Calculated properties

Crystal; Symmetry; System; Method; Remark; Result
reaction Mo(CH2CHCH2)Cp(CO)2* → Mo(CH2CHCH2)(CO)2* + (Cp)* on Mo(321) precovered with 6.6 CO per nm²; -; surface cell area 1.67 nm²; RPBE//rev-vdW-DF2; "the barrier may be far too high, as the path may not begin at the reactant's lowest pose; the path may rise further; any barrier to entering the layer is left out; only an estimate, as no saddle converged"; energy of the transition state relative to the gas-phase reactant 2.59 eV
B substituting for Si at the coincidence interface of tetragonal WSi2(110) with Ti-terminated TiN(111); -; substituting for Si 0.6 Å from the interface plane, one solute atom per 0.71 nm², matched at 4:9 surface cells, rotated by 0.2°, TiN strained by 1.2% and 0.4%; r²SCAN; "not checked against measurements; an idealized interface, with no sites tried inside the TiN"; segregation energy from a substitutional site in bulk WSi2 (negative if bound) -0.25 eV
the reaction SiH3N(CH3)2* → N(CH3)2* + SiH3* on Si-terminated Mo3Si(110) precovered with 3.7 PF3 per nm²; -; 1.35 nm² cell; rev-vdW-DF2; "this method missed its lab check on clean surfaces' barriers; the layer rearranges into a higher form than its reference, and a lower one may exist"; activation barrier from the adsorbed reactant 1.41 eV
SiH3 adsorbed on Ni-terminated δ-Ni2Si(100) (axes b < a < c) precovered with 2.9 CH2CHCH2 per nm²; -; surface cell area 1.05 nm²; rev-vdW-DF2; "this method missed its lab check on clean surfaces; the layer rearranges into a higher form than its reference, and a lower one may exist"; "formation energy (against SiH4(g) and H2(g)) -1.10 eV; change in adsorption energy from the clean surface (positive if weaker) 0.77 eV"
SiH4* → SiH3* + H* on NiSi2(111), Si-terminated, 5.2 CH2CHCH2 nm⁻² precoverage; -; surface cell area 1.15 nm²; r²SCAN+rVV10//rev-vdW-DF2; "the same calculation in rev-vdW-DF2 missed its lab check on clean surfaces' barriers; the layer has a lower arrangement that the search missed; the surface itself rearranges; the search may have missed a lower arrangement of the layer; it binds differently on the clean surface"; energy of the transition state less that on the clean surface, both relative to the gas 0.59 eV
a-In–Ga–Zn–O with cation ratio In:Ga:Zn = 5:1:3; -; "Zn atom (bonded to 4 O; 3.84 Å from the defect) at an O vacancy holding two H (charge +2; as one H on metal and a hydroxyl; the missing O was bonded to 2 In, 1 Ga and 1 Zn; nearest metals In at 2.2 Å, Zn at 2.2 Å, In at 2.3 Å, Ga at 2.3 Å and In at 3.4 Å)"; LAK on r²SCAN geometries; "such values missed their lab check; a learned potential made the glass"; quadrupole coupling C_Q of ⁶⁷Zn -21.5 MHz
solid HfF4; C2/c; etch reaction HfF4(s) + 2 NH3(g) → HfF2(NH2)2(g) + 2 HF(g); ωB97M-V//r²SCAN+rVV10; only r2SCAN+rVV10 has a lab check's verdict; overall reaction energy per atom removed 5.08 eV
a shorted capacitor of polar (Pca21) HfO2 (001) between Ti-ended TiN(111) electrodes; -; 8 cation planes thick, rock-salt TiN strained to fit the film, abrupt single-domain model, polarization counted from cubic fluorite, with 1/2 F added for each outermost cation at its top interface, at the bottom electrode; LDA on r²SCAN+rVV10 geometries; "the same calculation in r2SCAN+rVV10 missed its lab check; includes any change in the interface's bonding"; change in the electron barrier on polarization switching (pointing away from the electrode minus toward it) -0.21 eV
amorphous InGaZnO4 surface model (OH coverage = 6.9 nm⁻²); -; band of the O-H stretch of OH bonded to Ga and Hf (one mode per cell) at the reacting site after the step O-H* + HfCl4 → O-HfCl3* + HCl, cell area 1.2 nm²; GGA-PBEsol; "such values missed their lab check in r2SCAN+rVV10; one small patch, and a learned potential made the glass; the product may have lower forms"; harmonic wavenumber 3657 cm-1
amorphous In-Zn oxide (In:Zn = 2:1); -; O atom (bonded to 2 In and 2 Zn at 1.94 to 2.19 Å), defect-free, quenched sample 3; r²SCAN; "such values missed their lab check; a learned potential made the glass"; "quadrupole coupling C_Q of ¹⁷O 1.45 MHz; field-gradient asymmetry η 0.57"
SiI3CH2CHCH2 adsorbed on Co/Si-terminated CoSi2(110); -; -; r²SCAN+rVV10//rev-vdW-DF2; the same calculation in rev-vdW-DF2 missed its lab check; "adsorption energy (negative if bound) -2.01 eV; formation energy (against CH4(g), SiH4(g), HI(g) and H2(g)) -0.93 eV"
zinc-blende ZnS(110), with one H2S for each top Zn, a third of them split into SH and H; -; "band of the S-H stretch of hydrogen-bonded SH2 bonded to Zn (the lower in wavenumber of 2 such; one mode per cell) at the reacting site after the step S-H* + SiMe3(NMe2) → S-SiMe3* + HNMe2, 1.2 nm² cell"; r²SCAN+rVV10; "not checked against measurements; the product may have lower forms"; infrared intensity (per cell, field normal to the surface) 0.8 km/mol